Computed values

(0001) face of beta-Si3N4 bearing 6.0 OH and 6.0 NH species per square nanometre, Cl atom (bonded to Si; one of 5 alike) of intact adsorbed Si2Cl6, coverage 0.67 per nm² by HSE06 ΔSCF on r2SCAN+rVV10 geometries (remark: its lab check passed, but had no case like this; the surface is metastable, as it has a lower form; partly dissociated, with a bond stretched by over 18%; a bond of the surface opens) -> core-level Cl 2p3/2 binding energy (from the vacuum level of the adsorbate-free surface, calibrated to one measured line) 205.26 eV
Si0.5Ge0.5(100)-(2×1), with one Cl on each dimer atom, surface Cl atom (bonded to Si; 1.9 Å below the adsorbate-free surface's top heavy atom) beside intact adsorbed RuO4, coverage 0.82 per nm² by HSE06 ΔSCF on r2SCAN+rVV10 geometries (remark: its lab check passed, but had no case like this; one random arrangement of the alloy; at best metastable, as a reacted form is lower; a bond of the surface opens) -> core-level Cl 2p3/2 binding energy (from the vacuum level of the adsorbate-free surface, calibrated to one measured line) 204.95 eV
(111)-oriented bixbyite In2O3 with a bare surface, Cl atom (bonded to Mo, and to In of the surface) of intact adsorbed MoO2Cl2, coverage 0.56 per nm² by HSE06 ΔSCF on r2SCAN+rVV10 geometries (remark: its lab check passed, but had no case like this; at best metastable, as a reacted form is lower) -> core-level Cl 2p3/2 binding energy (from the vacuum level of the adsorbate-free surface, calibrated to one measured line) 204.60 eV
(-111)-oriented monoclinic ZrO2 after surface hydroxylation (4.5 × 10¹⁴ OH/cm² in bridging sites), Cl atom (bonded to Zr of the surface; one of 2 alike) of reacted PCl3 (split into ClP (on O) and 2 × Cl (on Zr)), coverage 0.75 per nm² by PBEsol ΔSCF on r2SCAN+rVV10 geometries (remark: its lab check passed, but had no case like this; other products may be lower) -> core-level Cl 2p3/2 binding energy (from the vacuum level of the adsorbate-free surface, calibrated to one measured line) 202.21 eV